Computed values

gas-phase EI fragmentation NH3 + e⁻ → [NH2]⁺ + H + 2e⁻
functional: PBE0-D3(BJ)//ωB97X-D3(BJ)
thermochemical reaction threshold ΔE(0 K): 15.51 eV

H-covered Si(001)-2×1, reaction SiHCl3(g) + H* → SiHCl2* + HCl(g) (exchange with a surface group; the two bonds swap partners) at a surface Si atom, 2.36 nm² surface cell
functional: HSE06-D3(BJ)//r2SCAN+rVV10
remark: not checked against measurements
pre-reaction adsorption energy, negative when bound: -0.46 eV
E_rxn (separated products vs. separated reactants): 0.33 eV
energy of the adsorbed products relative to the separated reactants, before desorption: 0.15 eV
desorption energy of the gaseous product: 0.18 eV

NiAl (Pm-3m), antiphase boundary on (110), with a shift of 1/2[1-11], after sliding sideways from the ideal structure, under 2% compressive biaxial strain in the plane
functional: LDA on r2SCAN geometries
remark: the same calculation in r2SCAN missed its lab check
fault energy per unit area: 553 mJ/m²

C40 VSi2(0001) homojunction at an interfacial O coverage of 2.8 atoms nm⁻², written bottom/top, parallel close-packed rows
functional: r2SCAN meta-GGA
remark: this method missed its lab check; an idealized interface
work of separation W_sep at the weakest plane: 2.77 J/m^2

bare TiN(100), bis(tert-butylimido)bis(dimethylamido)molybdenum adsorbed on a full inhibitor layer of acetylacetone (enol) (bound by Hacac → C5H7O2* + ½ H2; 3.4 per nm²), less one molecule per cell,, 1.78 nm² cell, gas at 10 Pa
functional: transition-state theory on r2SCAN+rVV10
remark: not checked against measurements; with estimated vibrations
base-10 logarithm of the equilibrium fractional coverage of the intact adsorbate at 250 °C, without reactions: -8.6

2H-phase WS2 (P63/mmc) with 1% As-for-S substitution (dopant concentration 3.7×10²⁰ cm⁻³), non-SOC calculation, bulk layered phase, ordered array of charge-neutral dopants, undoped lattice constants from r2SCAN+rVV10
functional: TASK on r2SCAN+rVV10 geometries
remark: the same calculation in HSE06 missed its lab check
theoretical energy gap change of the dopant-free host with an equal number of holes in a homogeneous neutralizing background: 0.003 eV
m*_h,opt of the undoped host at matched carrier density with jellium compensation: 0.686 m_e
bare plasma frequency ω_p of the pristine host at equal hole density in a uniform neutralising background: 0.859 eV

unimolecular gas-phase decomposition of As(OH) to As + OH
functional: PBE0-D3(BJ)//ωB97X-D3(BJ)
remark: not checked against measurements
BDE at 0 K: 3.20 eV

reaction Rh(CH2CHCHCH2)(Cp)* + O* → Rh(CH2CHCCH2)(Cp)* + OH* on Rh(111)
functional: RPBE//rev-vdW-DF2
remark: this method puts whole depositions too far uphill
reaction energy at infinite separation of the adsorbed species: -0.32 eV

the aqueous equilibrium [In(C2O4)(H2O)4]⁺ ⇌ [In(C2O4)(OH)(H2O)3] + H⁺, ligand, in any protonation state: oxalate
functional: r2SCAN-D4/SMD//B3LYP-D4 with no outer waters and a literature proton hydration energy
remark: the same calculation in ωB97M-V/SMD missed its lab check; the method's mean absolute error on like measurements is 4.0 log units
−log K_a at 25 °C: 0.7

(0001)-oriented α-quartz SiO2 with 2 Cl in place of each of 3.5 O atoms per nm² of its originally bare, siloxane-bridged surface, reaction O(surface) + 2 HCl(g) → 2 Cl(surface) + H2O(g), 1.44 nm² surface cell
functional: (RPA+rSE)@PBEsol//r2SCAN+rVV10
remark: not checked against measurements; a rebuilt layer, which a real surface needn't reach
mean energy change of the reaction on going from zero to this coverage: 0.22 eV

Cl on Se's site beside Cl on Se's site in the same plane in free-standing monolayer 2H-WSe2
functional: rev-vdW-DF2
remark: a lower bound, as the guest's own compounds aren't counted; not checked against measurements
E^f(q = 0) at the W-rich limit, Cl chemical potential set by gaseous Cl2: 0.18 eV
E^f(q = 0) at the Se-rich limit, Cl chemical potential set by gaseous Cl2: 1.66 eV

tetragonal (P42/nmc) ZrO2 with Nb on 6.25% of the cation sites and N on 3.12% of the anion sites, stress-free, one quasi-random Zr30Nb2O62N2 cell
functional: HSE06 hybrid DFT
remark: not checked against measurements
average high-frequency dielectric constant ε_∞: 4.87

a single Cu adatom at an A step (with a square microfacet), with Sb in every second site of its edge, of Cu(111)
functional: RPBE
remark: the same calculation in r2SCAN+rVV10 missed its lab check on barriers; the adatom is metastable, as it's lower once it enters or rearranges the surface; the added element's arrangement is assumed
hop barrier on the terrace at the top of the step: 0.086 eV
hopping activation energy along the base of the step: 0.194 eV
activation energy for hopping down over the step edge, starting at the upper edge: 0.713 eV
E_ES (hopping), descent saddle relative to terrace saddle: 0.627 eV
descent saddle-point energy for the exchange mechanism, relative to the upper-edge adsorption site: 0.416 eV
step-edge (Ehrlich–Schwoebel) barrier for interlayer exchange, descent saddle minus terrace saddle: 0.331 eV

beta-Si3N4, complex formed by a Ge dopant on a Si site and a N vacancy, N site, CN = 3 (Si), d_avg = 1.74 Å, M = 1 μB (q = -2), 0 μB (q = -3), metastable at q = -3
functional: HSE06 hybrid DFT
trap level E_t − E_v (2−/3−): 4.87 eV
trap depth E_c − E_t (2−/3−): 0.90 eV

single W atom on unsupported 1H-phase MoS2 monolayer with a Mo vacancy and three of the S atoms bonded to it also missing, cut from the upper face, at the site where it settles coming from above, 77 atoms per repeat unit of the sheet
functional: HSE06+rVV10 on r2SCAN+rVV10 geometries
top filled electronic level, measured from the vacuum level on the side where the atom sits: -6.10 eV
lowest unoccupied molecular orbital (LUMO) energy with respect to the vacuum on the atom's side of the sheet: -5.24 eV

bare (111) face of platinum, reaction Mo(NtBu)2(NMe2)2 → C12H29MoN4* + H* (by C-H scission; Mo(NtBu)2(NMe2)2 = bis(tert-butylimido)bis(dimethylamido)molybdenum), 1.07 nm² supercell
functional: r2SCAN+rVV10
remark: not checked against measurements; its electronic state is in doubt
reaction energy before product desorption, relative to the separated reactants: -4.32 eV